First-principles data

[r²SCAN] Si5As6O25 (space group R3): optical dielectric constant calculated with r2SCAN = 2.76
[HSE06] Ga2ZnMgS5 (space group Pm): calculated bandgap = 1.9 eV
[r²SCAN] Nb3BiLi12O16 (space group R3m): B0 = 99 GPa
[r²SCAN] Ta7Ni3O20 (space group C2/m): shear modulus = 96 GPa, modulus of elasticity = 248 GPa
[RPBE] B2 ZnZr (remark: −1.88 eV on another face): adsorption energy of atomic nitrogen at the GGA-RPBE level = -3.27 eV
[r²SCAN] V2SnO7 (space group Pa-3): calculated bandgap = 3.2 eV
[r²SCAN] ordered Ba0.5Sr0.5O (space group P4/mmm): ρ = 5.51 g/cc, energy relative to competing phases = 52 meV/atom, atomisation energy per atom = 5.19 eV atom⁻¹
[r2SCAN+rVV10 (on a learned potential's structures, which DFT didn't relax again where its forces were small, with any size correction from that potential's own relaxations)] Ti2SnO6 (space group I41/amd), ion: O, by: vacancy, directions: 1 (remark: here with no correction for the supercell's size): V_O hopping barrier E_mig for the easiest percolating pathway = 0.26 eV
[r²SCAN] Zn3Ni4Te (space group P4/nmm): enthalpy of formation = -0.2 eV atom⁻¹
[r²SCAN] Ti9GeS16 (space group P-3m1): weighted surface energy γ̄ (Wulff shape) = 0.18 J m-2, Wulff area ratio A_{hkl}/A_total for the dominant form = 70 %, particle flatness (Wulff model) = 5.78, crystal elongation from the Wulff construction = 1, ECS sphericity = 0.58, formation energy of a 5-nanometer particle = -1.426 eV atom⁻¹
[r²SCAN] Pd11Ta2Ti7 (space group P4mm), treated as non-magnetic: cell volume per atom = 16 A^3/atom
[r2SCAN+rVV10] CaNa7Si8O7N9 (space group P1): total magnetic moment per atom = 0.0 μB/atom
[RPBE] Zr3UC4(100) surface (space group I4132): adsorption energy of atomic nitrogen at the GGA-RPBE level = -0.71 eV
[r2SCAN+rVV10] Zn3GdN16H32SeCl7 (space group Pm): shear modulus = 11 GPa, modulus of elasticity = 30 GPa
[evGW0 from r2SCAN] Cd2MgLi3Te3Br3 (space group Pmn21): smallest direct gap from eigenvalue self-consistent GW0 = 2.98 eV
[r²SCAN] Nb4WSb4O19 (space group Cc), (001) surface (remark: may be polar): E_surf = 0.8 J m-2